Simulation summary

Q: What does r2SCANh give for rhombohedral As₄Ga₃In₂N (No. 160)?
A: The calculated electronic band gap is 0.00 eV.

Task: estimate the HISS+SOC result for monoclinic F₄In₃K (No. 6).
Answer: calculated electronic band gap 2.08 eV

Task: estimate the WC result for tetragonal CuHfSc (No. 107).
Answer: calculated electronic band gap 0.00 eV

Q: What does HSE06 hybrid DFT give for rhombohedral Al₃In₂N₅ (No. 166) (at 7.5 GPa)?
A: The calculated electronic band gap is 3.80 eV.

Q: What does HSE06 hybrid DFT give for Y8Si5C (I-4)?
A: The calculated electronic band gap is 0.00 eV.

Task: estimate the r2SCAN-L result for rhombohedral H₃IS (No. 160).
Answer: calculated electronic band gap 3.95 eV

Q: What does HSE12s give for triclinic MoNb₄ (No. 2)?
A: The calculated electronic band gap is 0.00 eV.

Q: What does HSE03 give for monoclinic Cd₃K₆O (No. 12)?
A: The calculated electronic band gap is 0.00 eV.

As measured, In2Se4Zn (phase not stated) has a band gap of 1.82 eV (one of three discrepant reported values).
Task: estimate the GW (G₀W₀@r2SCAN) result for tetragonal In₂Se₄Zn (No. 111).
Answer: calculated electronic band gap 2.03 eV

Q: What does rev-vdW-DF2 give for orthorhombic CsTe₃V (No. 20)?
A: The calculated electronic band gap is 0.00 eV.

Task: estimate the r2SCAN+D3(BJ)-ATM result for rhombohedral AlGa₂N₅Sc₂ (No. 160) (at 9 GPa).
Answer: calculated electronic band gap 1.13 eV

Q: What does HSE06 hybrid DFT give for monoclinic Ba₂Bi₂O₂S₃ (No. 12) (-0.75% biaxial strain in the (100) plane)?
A: The calculated electronic band gap is 2.29 eV.

Q: What does r2SCAN meta-GGA give for Sr2AlNbO6 (Fm-3m) (+2% biaxial strain in the (001) plane, other dimensions held)?
A: The calculated electronic band gap is 3.33 eV.

Task: estimate the HSE06 hybrid DFT result for ZnB2O4 (C2/c).
Answer: calculated electronic band gap 6.50 eV

Task: estimate the HSE06 hybrid DFT result for cubic Cu₄ErZn (No. 216).
Answer: calculated electronic band gap 0.00 eV

Q: What does HSE06+D3 give for trigonal HfI₆Ru (No. 162)?
A: The calculated electronic band gap is 2.37 eV.